Calculated properties

With HSE, we obtain for a substitutional lithium impurity at the gallium site next to a substitutional sulfur impurity at the oxygen site (Li<sub>Ga</sub>–S<sub>O</sub>) in β-gallium sesquioxide (charge -1, spin 1/2, on the Ga site with 4 O at a mean 1.84 Å and the O site with 3 Ga at a mean 1.91 Å, about Cs symmetry, nucleus: S with 2 Ga at 2.30 Å and 1 Li at 2.37 Å, part of the defect and with the most spin) (remark: this charge is never the stable one; the isotropic part lacks core polarization) a smallest-magnitude principal value of the ³³S hyperfine tensor of -60.0 MHz, a ³³S HFC tensor principal component (intermediate in magnitude) of -61.4 MHz and a ³³S principal hyperfine coupling constant of largest magnitude of 166 MHz.

With HSE, we obtain for a substitutional sulfur impurity at the oxygen site next to a substitutional sulfur impurity at the oxygen site (S<sub>O</sub>–S<sub>O</sub>) in monoclinic hafnium(IV) oxide (charge -1, spin 1/2, on the O site with 3 Hf at a mean 2.08 Å and the O site with 3 Hf at a mean 2.08 Å, about C1 symmetry, nucleus: S with 4 Hf at 2.40 to 3.09 Å and 1 O at 2.72 Å, part of the defect, 2.41 Å from the atom with the most spin) (remark: the isotropic part lacks core polarization) a smallest-magnitude principal value of the ³³S hyperfine tensor of 1.65 MHz, a ³³S HFC tensor principal component (intermediate in magnitude) of 2.27 MHz and a ³³S principal hyperfine coupling constant of largest magnitude of 2.70 MHz.

Calculations on Ga on Si's site next to S on O's site in alpha-quartz SiO2 [P3221] (charge 0, spin 1/2, about C1 symmetry, nucleus: S with 1 Si at 2.12 Å and 1 Ga at 2.34 Å, part of the defect and with the most spin) with HSE (remark: the isotropic part lacks core polarization) yield a smallest-magnitude principal value of the ³³S hyperfine tensor of -62.1 MHz, a ³³S HFC tensor principal component (intermediate in magnitude) of -63.6 MHz and a ³³S principal hyperfine coupling constant of largest magnitude of 186 MHz.

With HSE, we obtain for S on Si's site next to interstitial N in diamond cubic Si [Fd-3m] (charge 0, spin 1/2, about Cs symmetry, nucleus: S with 3 Si at 2.30 to 2.34 Å, part of the defect, 2.34 Å from the atom with the most spin) (remark: the cell is far too small for this state; the isotropic part lacks core polarization) a smallest-magnitude principal value of the ³³S hyperfine tensor of 148 MHz, a ³³S HFC tensor principal component (intermediate in magnitude) of 149 MHz and a ³³S principal hyperfine coupling constant of largest magnitude of 157 MHz.